Computed values

Calculations on wurtzite SiGe (P63mc) (+1.2% biaxial strain in the (0001) plane) with LDA yield a volume of 21 Å³ per atom.
With r2SCAN, we obtain for hexagonal GePt2 (P63/mmc, no. 194) a density of 16.33 g/cm³, a mean distance to the nearest neighbour of 2.565 Å, a lattice constant a of 4.179 Å, a lattice constant c of 6.223 Å and a mean distance from the Pt site to its first shell of neighbours of 2.854 Å.
With PET-OMAD-S (machine-learned potential), we obtain for GeSi11 (Pmm2) an elastic Debye temperature of 528.9 K.
Calculations on PtCu3 (Pm-3m) (on the lattice of PtNi3) with SevenNet-l3i5 (machine-learned potential) yield a longitudinal speed of sound in a polycrystal of 5.155 km/s, a transverse speed of sound in a polycrystal of 2.341 km/s and an elastic Debye temperature of 341.8 K.